Computed values

r²SCAN gives orthorhombic Ge2N2O in Cmc21, orthorhombic a heat capacity per unit mass at constant volume and 298 K of 0.440 kJ/(kg K). r2SCAN+rVV10 predicts that Cs2CdBr2Cl2 in I4/mmm has a heat capacity per unit mass at constant volume and 298 K of 0.280 kJ/(kg K). r2SCAN+U gives tetragonal NiO2Rb2 in I4/mmm, tetragonal a heat capacity per unit mass at constant volume and 298 K of 0.421 kJ/(kg K). r²SCAN gives Sr3MgGe2O8 in C2/c a heat capacity per unit mass at constant volume and 298 K of 0.490 kJ/(kg K). r²SCAN gives trigonal Ba2O2SeTeZn2 in P3m1, trigonal a heat capacity per unit mass at constant volume and 298 K of 0.285 kJ/(kg K). r2SCAN+rVV10 gives monoclinic BrCuH6N2 in C2/c, monoclinic a heat capacity per unit mass at constant volume and 298 K of 0.678 kJ/(kg K). r²SCAN predicts that arsenopyrite (iron arsenic sulfide) has a heat capacity per unit mass at constant volume and 298 K of 0.390 kJ/(kg K). r2SCAN+U gives tetragonal Ba2CaCr2O6 in I4/mmm, tetragonal a heat capacity per unit mass at constant volume and 298 K of 0.440 kJ/(kg K). r²SCAN gives monoclinic AuI4KO12 in C2, monoclinic a heat capacity per unit mass at constant volume and 298 K of 0.374 kJ/(kg K). r2SCAN+U predicts that monoclinic Cl4CrNa2 in P21/c, monoclinic has a heat capacity per unit mass at constant volume and 298 K of 0.690 kJ/(kg K). r²SCAN gives Sr2LaCu2GaO7 in Ima2 a heat capacity per unit mass at constant volume and 298 K of 0.434 kJ/(kg K). r²SCAN gives KZr2(PO4)3 in R-3c a heat capacity per unit mass at constant volume and 298 K of 0.592 kJ/(kg K). r²SCAN predicts that cubic zinc orthotitanate in Fd-3m, cubic has a heat capacity per unit mass at constant volume and 298 K of 0.565 kJ/(kg K). r²SCAN predicts that Cu3TaTe2S2 in Cmm2 has a heat capacity per unit mass at constant volume and 298 K of 0.270 kJ/(kg K). r2SCAN+U gives monoclinic F6FeLiSr in P21/c, monoclinic a heat capacity per unit mass at constant volume and 298 K of 0.721 kJ/(kg K). r²SCAN predicts that tetragonal Cu2Fe2O5S2Sr3 in I4/mmm, tetragonal has a heat capacity per unit mass at constant volume and 298 K of 0.470 kJ/(kg K).